First-principles data

Calculations on Mo(C6H6)2 adsorbed on a full inhibitor layer of acetic acid (bound by AcOH + NH2* → C2H3O2* + NH3; 4.3 per nm²), less one molecule per cell, on amorphous Si3N4 with 4.3 NH2 and 4.3 NH per nm² (1.16 nm² cell) with r2SCAN+rVV10 (remark: one patch of a glass that a learned potential made; the slab has a lower form) yield a shortest distance from the molecule's C to the surface's H of 2.40 Å, a height of the precursor's Mo above the undisturbed layer's top heavy atom of 1.3 Å and a net Bader charge of the adsorbed molecule of 0.03 e.